Relaxed structures from a DFT study of a vacancy of Se next to interstitial H in WSe2 (P63/mmc); 2H polytype, at the measured lattice

They can include metastable forms, forms that only their symmetry keeps from distorting, and reference structures, such as a clean host or a free molecule. Many lattices were held, and may come from another functional. Learned potentials proposed many of the starting structures, and made any amorphous part.

A supercell with the defect (1 H, 47 Se and 24 W atoms, net moment 1 μB), relaxed in r2SCAN:
72
Lattice="-9.846 5.6846 0 -9.846 -5.6846 0 3.282 0 12.96" pbc="T T T"
Se -8.197 -4.739 1.565
Se -13.117 -1.898 1.566
Se -9.829 -1.894 1.568
Se -6.562 -1.894 1.568
Se -3.275 -1.897 1.564
Se -14.762 0.945 1.564
Se -11.476 0.941 1.564
Se -8.195 0.937 1.568
Se -4.913 0.945 1.567
Se -1.631 0.945 1.564
Se -9.836 3.783 1.564
Se -6.556 3.784 1.564
W -9.835 -3.791 3.232
W -6.554 -3.792 3.231
W -14.758 -0.951 3.23
W -11.474 -0.95 3.232
W -4.913 -0.95 3.232
W -1.63 -0.95 3.229
W -8.194 -0.95 3.243
W -13.116 1.891 3.228
W -9.834 1.89 3.232
W -6.554 1.892 3.232
W -3.269 1.892 3.232
W -8.194 4.733 3.23
Se -8.196 -4.744 4.897
Se -13.119 -1.897 4.898
Se -9.84 -1.899 4.902
Se -6.552 -1.901 4.901
Se -3.271 -1.9 4.894
Se -14.758 0.944 4.896
Se -11.477 0.944 4.899
Se -8.195 0.948 4.903
Se -4.912 0.947 4.897
Se -1.629 0.943 4.898
Se -9.836 3.787 4.896
Se -6.554 3.787 4.898
Se -6.581 -3.822 8.015
Se -4.953 -0.959 7.969
Se -8.246 -0.934 8.014
Se -9.849 -3.783 8.066
Se -1.656 -0.959 8.056
Se -14.775 -0.945 8.088
Se -11.512 -0.931 8.087
Se -13.133 1.932 8.078
Se -9.857 1.898 8.09
Se -6.543 1.883 8.075
Se -3.303 1.897 8.055
Se -8.213 4.718 8.083
W -6.593 -1.905 9.616
W -8.201 -4.736 9.727
W -9.848 -1.879 9.728
W -3.342 -1.793 9.703
W -8.191 0.926 9.728
W -4.873 0.857 9.699
W -1.659 0.944 9.717
W -14.788 0.98 9.728
W -6.563 3.774 9.748
W -13.141 -1.907 9.75
W -11.509 0.967 9.753
W -9.869 3.794 9.751
H -4.575 -0.734 10.706
Se -9.852 -3.785 11.382
Se -6.555 -3.718 11.375
Se -8.143 -0.965 11.375
Se -14.776 -0.927 11.402
Se -11.492 -0.941 11.408
Se -1.694 -0.923 11.401
Se -6.51 1.818 11.379
Se -3.296 1.845 11.399
Se -9.836 1.889 11.403
Se -13.177 1.993 11.38
Se -8.205 4.738 11.405

A supercell with the defect (1 H, 47 Se and 24 W atoms, net moment 1 μB), relaxed in HSE06:
72
Lattice="-9.846 5.6846 0 -9.846 -5.6846 0 3.282 0 12.96" pbc="T T T"
Se -8.193 -4.738 1.577
Se -13.115 -1.898 1.578
Se -9.827 -1.893 1.579
Se -6.558 -1.895 1.581
Se -3.272 -1.897 1.577
Se -14.759 0.945 1.576
Se -11.474 0.942 1.575
Se -8.192 0.938 1.58
Se -4.91 0.944 1.58
Se -1.629 0.946 1.577
Se -9.833 3.785 1.576
Se -6.554 3.784 1.577
W -9.833 -3.791 3.231
W -6.551 -3.792 3.231
W -14.756 -0.951 3.229
W -4.911 -0.95 3.233
W -11.472 -0.95 3.231
W -8.192 -0.949 3.241
W -1.627 -0.95 3.229
W -13.114 1.891 3.228
W -9.832 1.891 3.23
W -6.551 1.892 3.232
W -3.268 1.892 3.232
W -8.192 4.734 3.229
Se -8.193 -4.742 4.884
Se -13.116 -1.897 4.884
Se -9.837 -1.898 4.888
Se -6.55 -1.901 4.889
Se -3.267 -1.9 4.882
Se -14.755 0.944 4.883
Se -11.475 0.945 4.885
Se -8.193 0.949 4.889
Se -4.91 0.946 4.885
Se -1.627 0.944 4.885
Se -9.834 3.787 4.883
Se -6.551 3.787 4.885
Se -6.584 -3.828 8.024
Se -4.959 -0.961 7.992
Se -8.254 -0.93 8.025
Se -9.852 -3.783 8.075
Se -1.66 -0.961 8.069
Se -14.779 -0.946 8.099
Se -11.517 -0.931 8.096
Se -13.136 1.934 8.092
Se -9.861 1.896 8.103
Se -6.543 1.882 8.09
Se -3.308 1.895 8.067
Se -8.217 4.715 8.094
W -6.607 -1.912 9.614
W -8.206 -4.739 9.723
W -13.144 -1.907 9.748
W -9.854 -1.879 9.725
W -3.341 -1.794 9.707
W -8.195 0.929 9.73
W -4.874 0.86 9.703
W -1.662 0.943 9.715
W -14.789 0.977 9.728
W -9.872 3.792 9.75
W -6.566 3.774 9.747
W -11.511 0.966 9.752
H -4.529 -0.707 10.727
Se -9.856 -3.786 11.366
Se -6.564 -3.726 11.36
Se -8.154 -0.967 11.361
Se -14.779 -0.928 11.388
Se -11.496 -0.943 11.392
Se -1.692 -0.922 11.389
Se -6.514 1.821 11.368
Se -3.294 1.848 11.386
Se -9.841 1.888 11.392
Se -13.178 1.987 11.369
Se -8.209 4.738 11.39

A supercell with the defect (1 H, 47 Se and 24 W atoms, net moment 1 μB), relaxed in PBEsol:
72
Lattice="-9.846 5.6846 0 -9.846 -5.6846 0 3.282 0 12.96" pbc="T T T"
Se -8.19 -4.734 1.564
Se -13.111 -1.894 1.564
Se -9.824 -1.891 1.57
Se -6.554 -1.891 1.57
Se -3.269 -1.893 1.563
Se -14.756 0.949 1.562
Se -11.469 0.944 1.563
Se -8.189 0.942 1.57
Se -4.908 0.948 1.566
Se -1.625 0.95 1.563
Se -9.83 3.788 1.563
Se -6.55 3.787 1.563
W -9.829 -3.787 3.236
W -6.547 -3.788 3.235
W -14.753 -0.947 3.232
W -11.468 -0.947 3.235
W -8.188 -0.946 3.246
W -4.906 -0.946 3.236
W -1.623 -0.945 3.231
W -13.109 1.895 3.23
W -9.828 1.894 3.235
W -6.547 1.896 3.236
W -3.264 1.896 3.234
W -8.187 4.739 3.232
Se -8.189 -4.739 4.904
Se -13.113 -1.894 4.903
Se -9.834 -1.896 4.91
Se -6.546 -1.897 4.908
Se -3.263 -1.896 4.901
Se -14.752 0.948 4.902
Se -11.472 0.948 4.905
Se -1.624 0.947 4.904
Se -8.19 0.953 4.91
Se -4.905 0.951 4.904
Se -9.83 3.792 4.902
Se -6.547 3.792 4.904
Se -4.94 -0.952 7.937
Se -6.577 -3.803 8.025
Se -1.649 -0.96 8.048
Se -8.226 -0.942 8.024
Se -3.301 1.902 8.047
Se -9.845 -3.781 8.065
Se -14.77 -0.941 8.084
Se -11.504 -0.933 8.084
Se -13.126 1.935 8.076
Se -9.852 1.899 8.088
Se -6.536 1.887 8.072
Se -8.21 4.724 8.082
W -6.554 -1.882 9.637
W -8.199 -4.73 9.732
W -9.841 -1.88 9.733
W -3.341 -1.784 9.693
W -8.185 0.923 9.726
W -4.866 0.85 9.69
W -1.66 0.943 9.715
W -14.787 0.984 9.726
W -6.561 3.781 9.747
W -13.137 -1.909 9.75
W -11.501 0.963 9.753
W -9.868 3.797 9.752
H -4.986 -0.969 10.581
Se -9.854 -3.787 11.389
Se -6.553 -3.718 11.382
Se -8.14 -0.964 11.383
Se -14.772 -0.922 11.404
Se -11.489 -0.944 11.412
Se -1.7 -0.92 11.404
Se -6.502 1.825 11.374
Se -3.297 1.836 11.401
Se -9.829 1.888 11.406
Se -13.167 1.996 11.375
Se -8.204 4.741 11.409

A supercell with the defect (1 H, 47 Se and 24 W atoms, net moment 1 μB), relaxed in RPBE:
72
Lattice="-9.846 5.6846 0 -9.846 -5.6846 0 3.282 0 12.96" pbc="T T T"
Se -8.197 -4.737 1.54
Se -13.118 -1.896 1.541
Se -9.831 -1.893 1.541
Se -6.563 -1.894 1.543
Se -3.275 -1.896 1.539
Se -14.763 0.946 1.539
Se -11.476 0.942 1.54
Se -8.196 0.937 1.54
Se -4.914 0.946 1.542
Se -1.631 0.946 1.541
Se -9.837 3.785 1.54
Se -6.557 3.785 1.541
W -9.835 -3.789 3.231
W -6.554 -3.791 3.231
W -11.475 -0.95 3.231
W -14.759 -0.949 3.229
W -8.196 -0.948 3.24
W -4.914 -0.949 3.231
W -1.63 -0.95 3.229
W -13.117 1.892 3.228
W -9.834 1.891 3.23
W -6.555 1.892 3.231
W -3.27 1.894 3.231
W -8.195 4.736 3.229
Se -8.197 -4.742 4.921
Se -13.12 -1.897 4.922
Se -9.84 -1.898 4.925
Se -6.554 -1.899 4.922
Se -3.272 -1.899 4.918
Se -14.759 0.945 4.919
Se -11.478 0.945 4.921
Se -8.197 0.949 4.926
Se -4.913 0.947 4.92
Se -1.63 0.944 4.92
Se -9.837 3.788 4.92
Se -6.555 3.787 4.92
Se -4.949 -0.958 7.944
Se -9.848 -3.785 8.045
Se -6.585 -3.817 7.993
Se -1.653 -0.96 8.034
Se -8.242 -0.941 7.993
Se -3.301 1.896 8.032
Se -14.775 -0.944 8.065
Se -11.511 -0.933 8.063
Se -13.131 1.93 8.054
Se -9.855 1.896 8.068
Se -6.542 1.883 8.052
Se -8.211 4.717 8.063
W -6.586 -1.901 9.622
W -8.2 -4.737 9.73
W -9.847 -1.88 9.73
W -3.341 -1.795 9.704
W -8.189 0.92 9.728
W -4.873 0.855 9.701
W -1.659 0.942 9.719
W -14.791 0.983 9.726
W -6.563 3.772 9.75
W -13.14 -1.908 9.751
W -11.508 0.965 9.753
W -9.868 3.793 9.753
H -4.593 -0.748 10.716
Se -9.853 -3.787 11.407
Se -6.555 -3.715 11.402
Se -8.14 -0.969 11.402
Se -14.775 -0.923 11.424
Se -11.491 -0.942 11.431
Se -1.694 -0.926 11.426
Se -6.508 1.815 11.403
Se -3.297 1.845 11.424
Se -9.832 1.886 11.426
Se -13.175 1.991 11.404
Se -8.204 4.737 11.43
